Na3CaHg2 (P6/mmm) by DFT (PBEsol) → density 5.25 g/cm3, density of states at the Fermi level 0.44 per eV per atom
YZnGa (P63mc) by DFT (r2SCAN) → density 6.21 g/cm3, E_hull (compound itself excluded from the hull) -44 meV/atom, energy of cohesion 3.49 eV per atom, density of states at the Fermi level 0.12 per eV per atom
SrMg2Pd (Cmcm) by DFT (r2SCAN) → density 3.97 g/cm3, E_hull (compound itself excluded from the hull) -16 meV/atom, energy of cohesion 2.77 eV per atom, density of states at the Fermi level 0.60 per eV per atom
Na2TlAuO2 (Pnnm) by DFT (r2SCAN) → density 7.66 g/cm3, E_hull (compound itself excluded from the hull) 69 meV/atom, energy of cohesion 3.18 eV per atom